Calculated properties

Mo at the (101̄1)[12̄10] symmetric tilt grain boundary in hcp Ru, 1.52 solute atoms per nm² by DFT-PBEsol (remark: the same calculation in r2SCAN missed its lab check) => E_seg at the most stable site (reference: most stable site in bulk Ru, negative = bound) -0.24 eV